* SiH$_3$SiHSiH$_3$(a) → SiH$_3$SiH(a) + SiH$_3$(a) at the Si-terminated WSi$_2$(112) surface, tetragonal polymorph: harmonic transition-state theory on optB88-vdW//rev-vdW-DF2 (remark: the same calculation in rev-vdW-DF2 missed its lab check on barriers; no saddle, as the path falls straight to the products) log₁₀ of the forward rate constant k$_f$ (s⁻¹) at 200 °C 6.5, log₁₀ of the forward rate constant k$_f$ (s⁻¹) at 300 °C 7.4, log₁₀ of the forward rate constant k$_f$ (s⁻¹) at 400 °C 8.1, base-10 logarithm of the per-site reverse rate constant in s⁻¹ at 300 °C and unit coverages 3.5
* hafnon (hafnium silicate), vacancy on the Si sublattice (V$_\text{Si}$), charge +1, spin 3/2, about Cs symmetry, nucleus: O with 1 Si at 1.78 Å and 2 Hf at 2.20 to 2.29 Å, 4.59 Å from the atom with the most spin, mean of 2 alike: r²SCAN on HSE06 geometries (remark: this charge is never the stable one; a lower, rearranged state exists; the state is in doubt; the ground state is unsure; in a test radical the isotropic part was over 25% off the all-electron value) ¹⁷O A$_{iso}$ -25.2 MHz, ¹⁷O anisotropic hfi parameter (A∥ − a)/2 -24.0 MHz
* zinc-blende InP (F-43m), Sn on In's site, charge +1, no free-carrier scattering, 1e20 defects/cm³: r²SCAN + T-matrix and Boltzmann transport (remark: this method missed its lab check on dopants that give free carriers; the defect's scattering is probably a little low) κ$_L$ (300 K, defect IFC perturbation only) 51.9 W m-1 K-1
* the gas-phase dissociation Ni(PF3) → Ni + PF3: CCSD(T)//ωB97X-D3(BJ) (remark: not checked against measurements; some of this molecule's thresholds have a large triples correction) 0 K bond dissociation energy 1.79 eV
* polar orthorhombic (Pca21) HfO2 with Ca on 3.12% of the cation sites and compensating vacancies on 1.56% of the O sites, (111) film at -2% biaxial strain, one quasi-random Hf31CaO63 cell, lowest unconstrained path found for polarization reversal in 32 formula units: HSE06 on r²SCAN+rVV10 geometries (remark: not checked against measurements) activation barrier for ferroelectric switching 27.3 meV per formula unit
* amorphous oxide of Ga and Zn in the atomic ratio 2:1, H atom (neighbours Ga at 1.58 Å (which has 3 O), Zn at 1.92 Å (3 O); nearest O at 2.53 and 2.62 Å) at an O vacancy holding one H (charge 0; as H on metal; the missing O was bonded to 2 Ga and 1 Zn; nearest metals Ga at 1.9 Å, Ga at 2.0 Å, Zn at 2.1 Å, Ga at 2.6 Å and Zn at 3.1 Å): LAK on r²SCAN geometries (remark: not checked against measurements; a learned potential made the glass; this form is never the stable one in HSE06) ¹H isotropic hyperfine coupling constant 5.7 MHz, ¹H A-tensor principal value (smallest by absolute value) 4.7 MHz, ¹H hyperfine coupling tensor principal component (intermediate in magnitude) 4.9 MHz, largest-magnitude eigenvalue of the ¹H hyperfine matrix 7.5 MHz
* the aqueous cleavage of the In-O bond of In(OH)2(H2O)-OSn(OH)3 (a cluster model of an oxide of In, Ga, Zn or Sn, such as IGZO or ITO) by water, 3 further explicit waters, in pure water, hydrolysis: B3LYP-D4/C-PCM (remark: this method missed its lab check; the metal has fewer neighbors than in many solids, so may react far more easily than its film; the metal may hold too few waters; ωB97M-V's barriers on metals are below measured ones; forms with a further bridge, which can be much lower, were left out) increase in Gibbs energy at 25 °C across the pair of points setting the barrier in ωB97M-V 35.5 kJ/mol
* an O vacancy near the interface of amorphous HfO2 on amorphous InGa3Zn2O8, 3.0 Å into the amorphous HfO2 from interface 2, at a site bonded to 3 Hf: HSE06 (remark: one site in one model) net spin moment, q = +2 0.00 μB, shortest Hf–Hf internuclear distance across the vacancy with defect charge q = +2 3.86 angstrom
* aqueous cleavage of the Ga-N bond of [Ga(OH)3-NH2]⁻ (a cluster model of GaN in an alkali) by acid hydrolysis with H3O⁺, 3 further explicit waters, etchant at 1 mol/L, hydrolysis: ωB97M-V/SMD//B3LYP-D4 (remark: this method missed its lab check; includes the metal's uptake of water; the metal may hold too few waters) ΔE$_{el}$(separated reactants → reactant complex) -174.5 kJ/mol, transition-state electronic energy for Ga–N bond cleavage relative to separated reactants -128.6 kJ/mol, electronic energy of the exit-channel complex relative to the separated-reactant asymptote -174.9 kJ/mol
* the gas-phase dissociative electron attachment e⁻ + C2F5CH2OH → C2F5 + CH2OH⁻, parent molecule: 2,2,3,3,3-pentafluoro-1-propanol: r²SCAN-D4//ωB97X-D3(BJ) (remark: not checked against measurements) thermochemical onset at 0 K 3.99 eV
* gas-phase reaction MoO2Br2 + NH3 → MoO2Br(NH2) + HBr: CCSD(T)//PBE0-D3(BJ) (remark: not checked against measurements; the barrier from the reactants' complex may be much higher) single-step enthalpy of the transition state relative to separated reactants at 298 K 77.8 kJ/mol
* gas-phase dissociative ionization e⁻ + Si2H5(NiPr2) → SiH3SiH2NCH(CH3)2⁺ (rearranged) + iPr + 2 e⁻, parent molecule: (diisopropylamino)disilane: B2GP-PLYP-D3(BJ)//ωB97X-D3(BJ) (remark: not checked against measurements) thermochemical onset at 0 K 7.93 eV
* the gas-phase dissociation RhCp(CNMe)⁻ → Rh(CNMe) + Cp⁻, CNMe: methyl isocyanide: ωB97M-V//ωB97X-D3(BJ) (remark: not checked against measurements) fragmentation energy at 0 K 2.15 eV
* adsorbate-free Ru(0001), C atom (bonded to H, 2 C and Mg; one of 2 alike) of intact adsorbed MgCp2, coverage 0.99 per nm²: r²SCAN on r²SCAN+rVV10 geometries (remark: partly dissociated, with a bond stretched by over 18%) ground-state QTAIM charge of C -0.34 e, Bader charge on C in the core-hole state, including the charge of the hole -1.37 e, adsorbate's uptake of Bader electrons in response to core ionisation (overstates the charge transfer) 0.78
* SiF$_4$ adsorbed on silicon (100)-(2×1) with one OH and one H on every dimer, the OH groups lined up on the same side of the row, coverage 0.85 per nm², intact: HSE06-D3//r²SCAN+rVV10 (remark: not checked against measurements) adsorption energy, negative when adsorption is favourable -0.39 eV
* clean tungsten (110) surface, reaction MoCp2H2 → C10H11Mo* + H* (by C-H scission; MoCp2H2 = bis(cyclopentadienyl)dihydridomolybdenum) at a full inhibitor layer of butanethiol (bound by BuSH → C4H9* + S* + ½ H2; 2.7 per nm²), 1.48 nm² cell, gas at 10 Pa: transition-state theory on rev-vdW-DF2//r²SCAN+rVV10 (remark: not checked against measurements; from a constrained structure, not a true saddle; the inhibitors move aside, over an unknown barrier; the top may be a constrained point on the way into the layer; with estimated vibrations) log10(r$_{net}$ / s⁻¹) per site at 150 °C, competing reactions neglected -7.5, log10(r$_{net}$ / s⁻¹) per site at 250 °C, competing reactions neglected -6.3, log10(r$_{net}$ / s⁻¹) per site at 350 °C, competing reactions neglected -5.4